First-principles data

[LAK on r2SCAN geometries] amorphous InGaZnO4 (cooled at 270 K/ps), Zn atom (bonded to 4 O; to 5 O without the defect; 2.36 Å from the defect) at an O vacancy holding one H (charge -1; as H on metal; the missing O was bonded to 1 In and 3 Zn; nearest metals In at 1.6 Å, In at 1.8 Å, Zn at 2.0 Å, Zn at 3.6 Å and In at 3.9 Å) (remark: such values missed their lab check; a learned potential made the glass; metals trap two of the electrons, and in HSE06 such forms are almost never as stable as charge +1; includes a lasting rearrangement of the glass): ⁶⁷Zn NMR quadrupolar coupling parameter C_Q = 25.7 MHz